Calculated properties

[rev-vdW-DF2] SiBr/Mo(110) adsorption system: smallest bond length between Si of the adsorbate and Mo of the surface = 2.45 Å, Si–Br bond distance in the adsorbate = 2.24 Å